DFT-r2SCAN predicts that monoclinic Sr2Rh2P (C2/c, No. 15) has an EFG tensor eigenvalue Vzz for P of -1.70 ×10²¹ V/m² and an asymmetry parameter of the electric field gradient at P of 0.15. DFT-r2SCAN gives monoclinic Na4P4O12·4H2O (P21/c, No. 14) a conduction-band effective mass of 0.55 mₑ. DFT-r2SCAN predicts that Hf2SnC MAX phase has an EFG tensor eigenvalue Vzz for Hf of 9.39 ×10²¹ V/m², an asymmetry parameter of the electric field gradient at Hf of 0.00, an absolute value of the nuclear quadrupole coupling constant of hafnium of 765 MHz, a highest-frequency Hf NQR line of 164 MHz, an EFG tensor eigenvalue Vzz for Sn of -28.4 ×10²¹ V/m² and an asymmetry parameter of the electric field gradient at Sn of 0.00. DFT-r2SCAN predicts that orthorhombic LaCoAs2 (Cmmm, No. 65) has an avg. Bader vol. (La) of 21.5 Å^3, an avg. Bader vol. (Co) of 12.8 Å^3 and an avg. Bader vol. (As) of 24.1 Å^3. r²SCAN shifted to the HSE06 gap gives monoclinic RbLiZrS3 (P21/m, No. 11) a refractive index at 589 nm in a direction 20° from the a axis of 2.28, a n(589 nm) at 40° from c of 2.50 and a refractive index n along [010] at λ = 589 nm of 2.62. r²SCAN+rVV10 shifted to the HSE06 gap gives orthorhombic C3H8ClNO2 (P212121, No. 19) a threshold energy for direct absorption of 1 per micrometer of 6.51 eV, a calculated absorption edge offset above Eg of 0.13 eV, a threshold energy for direct absorption of 10 per micrometer of 8.04 eV, a direct absorption coefficient at 589 nm of 0.00 per μm and a limiting efficiency of a 0.5-micrometre-thick solar cell based on the direct absorption spectrum of 0.0 %. DFT-HSE06 predicts that Ac5U2S12 (C2/m) has a calculated smallest valence-to-conduction band separation at the same k-point of 0.34 eV. r²SCAN+U gives trigonal Ag2FeAlO4 (P-3m1, No. 164) a bulk modulus K of 160 GPa. DFT-HSE06 predicts that trigonal Ba7AgGa5Se15 (P31c, No. 159) has a calculated smallest valence-to-conduction band separation at the same k-point of 3.04 eV and a calculated band gap including spin-orbit coupling of 2.92 eV. DFT-r2SCAN predicts that monoclinic ordered ZrGe0.5Si0.5 (P21/m, No. 11) has a volume of 18.2 Å^3/atom. r²SCAN+rVV10 predicts that monoclinic C12H10Br6CuN2O2 (P21/c, No. 14) has an avg. Bader vol. (N) of 14.5 Å^3, an avg. Bader vol. (H) of 4.9 Å^3, an avg. Bader vol. (Cu) of 11.5 Å^3, an avg. Bader vol. (C) of 10.1 Å^3, an avg. Bader vol. (O) of 13.8 Å^3 and an avg. Bader vol. (Br) of 36.6 Å^3. r²SCAN shifted to the HSE06 gap predicts that monoclinic MgCd2UO6 (P21/c, No. 14) has a threshold energy for direct absorption of 1 per micrometer of 3.89 eV, a calculated absorption edge offset above Eg of 0.37 eV, a threshold energy for direct absorption of 10 per micrometer of 4.67 eV, a direct absorption coefficient at 589 nm of 0.00 per μm and a limiting efficiency of a 0.5-micrometre-thick solar cell based on the direct absorption spectrum of 0.2 %. r²SCAN+U predicts that hexagonal Ba3Fe2TeO9 (P63mc, No. 186) has an effective mass of electrons in the (001) plane of 3.2 mₑ. DFT-r2SCAN gives La3Pt8Au (R3m) a wavelength of the dip in R(λ) of 600 nm and a reflectance R(λ_dip) of 50 %. r²SCAN shifted to the HSE06 gap predicts that tetragonal Li7O2Cl3 (I4/mmm, No. 139) has a threshold energy for direct absorption of 1 per micrometer of 6.86 eV, a calculated absorption edge offset above Eg of 0.28 eV, a threshold energy for direct absorption of 10 per micrometer of 7.14 eV, a direct absorption coefficient at 589 nm of 0.00 per μm and a limiting efficiency of a 0.5-micrometre-thick solar cell based on the direct absorption spectrum of 0.0 %. r²SCAN+U predicts that monoclinic NpV2PoO8 (Cm, No. 8) has a net spin moment of 0.42 μB per atom. r²SCAN+rVV10 predicts that monoclinic C14H14CoO7 (C2/c, No. 15) has an avg. Bader vol. (Co) of 9.2 Å^3, an avg. Bader vol. (H) of 4.2 Å^3, an avg. Bader vol. (C) of 9.9 Å^3 and an avg. Bader vol. (O) of 16.3 Å^3. DFT-r2SCAN gives cubic LiMgPtGe (F-43m, No. 216) an electronic density of states N(EF) with SO coupling of 0.28 per eV per atom. r²SCAN+U shifted to the HSE06 gap predicts that K2CoO3 (Cmcm) has a refractive index na at 589 nm of 2.08, a refractive index n along [010] at λ = 589 nm of 2.10 and a c-axis refractive index at 589 nm of 2.47. DFT-r2SCAN gives YNiCuAl (R3m) an avg. Bader vol. (Y) of 16.0 Å^3, an avg. Bader vol. (Ni) of 22.0 Å^3, an avg. Bader vol. (Cu) of 20.2 Å^3 and an avg. Bader vol. (Al) of 10.5 Å^3. DFT-r2SCAN predicts that hexagonal MgZr5Sn3 (P63/mcm, No. 193) has an avg. Bader vol. (Mg) of 9.4 Å^3, an avg. Bader vol. (Zr) of 18.7 Å^3 and an avg. Bader vol. (Sn) of 30.4 Å^3. r²SCAN+U+rVV10 predicts that trigonal Ti3PoCl7 (P3m1, No. 156) has an E_VBM − E_VBM(opposite spin) of 0.60 eV and an opposite-spin conduction band edge above the CBM of 0.54 eV. DFT-r2SCAN gives monoclinic K2Ca3Si3O10 (C2/c, No. 15) an avg. Bader vol. (K) of 17.1 Å^3, an avg. Bader vol. (Ca) of 12.0 Å^3, an avg. Bader vol. (Si) of 2.8 Å^3 and an avg. Bader vol. (O) of 15.9 Å^3. DFT-r2SCAN gives tetragonal Nb3Ir2Pt (P4/mmm, No. 123) a ratio of absorption cross-section to particle volume for a small sphere suspended in water at wavelengths of 400 to 700 nm of 9.7 μm²/μm³ and a ratio of absorption cross-section to particle volume for a small sphere suspended in water at wavelengths of 700 to 1350 nm of 5.1 μm²/μm³.